Simulation summary

formula & space group & system & method & remark & ⟨v_F⟩ [10⁵ m/s] \\
\hline
rhombohedral CuInAsCl & R3m & - & PBEsol+D3(BJ) & - & 4.036 \\
NaIn3 & Pm-3m & on the lattice of NaPb3 & GGA-PBE & doubtful & 10.02 \\
orthorhombic PbSiCSn & Pmm2 & lattice fixed to that of GeSiCSn & GGA-PBEsol & doubtful & 8.570 \\
trigonal PbSiGe2 & P3m1 & (0001)-plane biaxial strain: +1.5% & GGA-PBE & doubtful & 3.373 \\
tetragonal Ag3Au & P4/mmm & - & GGA-PBEsol & doubtful & 11.71 \\
tetragonal HgSnS2 & P4mm & - & DFT-LDA & - & 7.925 \\
hexagonal Tl3Al & P-6m2 & at 1 GPa & GGA-PBE & - & 8.951 \\
NiAg & R-3m & +0.5% uniaxial strain along [0001] & WC & - & 3.078 \\